Calculated properties

LAK on r²SCAN geometries predicts that an In atom (bonded to 5 O at 2.11 to 2.22 Å) in amorphous In-Ga-Zn-O (In:Ga:Zn = 2:1:1) (pristine, quenched model 1) (remark: such values missed their lab check, which had only other elements; a learned potential made the glass) has a C_Q(¹¹⁵In) of 251 MHz.
HSE06 on r²SCAN geometries predicts that an In atom (bonded to 5 O; 3.83 Å from the defect) at an O vacancy holding one H (charge +1; as H on metal; the missing O was bonded to 1 In and 3 Zn; nearest metals In at 2.0 Å, Zn at 2.1 Å, Zn at 2.2 Å, Zn at 2.7 Å and Zn at 3.2 Å) in amorphous In-Ga-Zn-O (In:Ga:Zn = 3:1:1) (remark: such values missed their lab check, which had only other elements; a learned potential made the glass) has a C_Q(¹¹⁵In) of 222 MHz.
r²SCAN with semicore states predicts that an In atom (bonded to 6 O at 2.06 to 2.34 Å) in amorphous In-Ga-Zn oxide (In:Ga:Zn = 2:1:3) (defect-free, quenched sample 1) (remark: such values missed their lab check, which had only other elements; a learned potential made the glass) has a C_Q(¹¹⁵In) of -165 MHz.
HSE06 on r²SCAN geometries predicts that an In atom (neighbours O at 2.03, 2.05 and 2.05 Å; H at 1.81 Å; nearest metal Zn at 3.10 Å; 1.81 Å from the defect) at an O vacancy holding one H (charge +1; as H on metal; the missing O was bonded to 1 In, 1 Ga and 2 Zn; nearest metals In at 2.0 Å, Zn at 2.3 Å, Zn at 2.4 Å, Ga at 2.7 Å and Zn at 3.5 Å) in amorphous In-Ga-Zn-O (In:Ga:Zn = 1:1:2) (remark: such values missed their lab check, which had only other elements; a learned potential made the glass; includes a lasting rearrangement of the glass) has a C_Q(¹¹⁵In) of 128 MHz and a η_Q of 0.85.
r2SCAN predicts that an In atom (bonded to 6 O; 2.98 Å from the defect) at interstitial H (charge +1; as a hydroxyl; nearest metals Zn at 2.4 Å, Zn at 2.6 Å, In at 2.6 Å, In at 2.8 Å and In at 3.0 Å) in amorphous In-Zn oxide (In:Zn = 1:1) (remark: such values missed their lab check, which had only other elements; a learned potential made the glass) has a C_Q(¹¹⁵In) of -128 MHz and a η_Q of 0.65.
HSE06 on r²SCAN geometries gives an In atom (bonded to 6 O; 2.54 Å from the defect) at interstitial H (charge +1; as a hydroxyl; nearest metals Zn at 2.3 Å, Zn at 2.4 Å, Zn at 2.5 Å, In at 2.5 Å and In at 2.7 Å) in amorphous InGaZnO4 (remark: such values missed their lab check, which had only other elements; a learned potential made the glass) a C_Q(¹¹⁵In) of 156 MHz.
r2SCAN predicts that an In atom (bonded to 6 O; 3.89 Å from the defect) at an O vacancy (charge +2; the missing O was bonded to 1 Ga and 2 Zn; nearest metals Zn at 2.4 Å, Zn at 2.5 Å, Ga at 2.7 Å, In at 2.9 Å and Ga at 3.4 Å) in amorphous In-Ga-Zn-O (In:Ga:Zn = 5:1:3) (remark: such values missed their lab check, which had only other elements; a learned potential made the glass; the sign means little, as η is near 1) has a C_Q(¹¹⁵In) of -132 MHz and a η_Q of 0.92.
r2SCAN gives an In atom (bonded to 6 O; 3.86 Å from the defect) at interstitial H (charge -1; as H on metal; nearest metals Ga at 1.5 Å, Ga at 2.2 Å, Ga at 2.8 Å, Ga at 3.1 Å and Ga at 3.7 Å) in amorphous InGaO_x (In/Ga = 1/2) (remark: such values missed their lab check, which had only other elements; a learned potential made the glass; usually not the lowest form at this charge; includes a lasting rearrangement of the glass) a C_Q(¹¹⁵In) of 62 MHz and a η_Q of 0.84.
r2SCAN predicts that an In atom (bonded to 6 O at 2.09 to 2.26 Å) in amorphous In-Ga-Zn-O (In:Ga:Zn = 1:3:2) (pristine, quenched model 4) (remark: such values missed their lab check, which had only other elements; a learned potential made the glass) has a C_Q(¹¹⁵In) of -140 MHz and a η_Q of 0.52.
HSE06 on r²SCAN geometries predicts that an In atom (bonded to 6 O; to 5 O without the defect; 3.70 Å from the defect) at an O vacancy holding one H (charge +1; as H on metal; the missing O was bonded to 3 In and 1 Ga; nearest metals In at 2.1 Å, In at 2.4 Å, In at 2.5 Å, Ga at 3.2 Å and Ga at 3.4 Å) in amorphous InGaO_x (In/Ga = 3/1) (remark: such values missed their lab check, which had only other elements; a learned potential made the glass; includes a lasting rearrangement of the glass) has a C_Q(¹¹⁵In) of 250 MHz.
r2SCAN gives an In atom (bonded to 5 O; 2.69 Å from the defect) at interstitial H (charge -1; as a hydroxyl; nearest metals Ga at 2.4 Å, Ga at 2.5 Å, In at 2.7 Å, In at 2.7 Å and Ga at 2.7 Å) in amorphous InGaO_x (In/Ga = 1/1) (remark: such values missed their lab check, which had only other elements; a learned potential made the glass; metals trap two of the electrons, and in HSE06 such forms are almost never as stable as charge +1; includes a lasting rearrangement of the glass) a C_Q(¹¹⁵In) of 247 MHz and a η_Q of 0.40.
r2SCAN gives an In atom (bonded to 5 O; 3.76 Å from the defect) at an O vacancy holding one H (charge +1; as H on metal; the missing O was bonded to 3 In; nearest metals In at 2.0 Å, In at 2.2 Å, In at 2.5 Å, In at 3.2 Å and In at 3.7 Å) in amorphous In2O3 (remark: such values missed their lab check, which had only other elements; a learned potential made the glass; the sign means little, as η is near 1) a C_Q(¹¹⁵In) of -196 MHz and a η_Q of 0.91.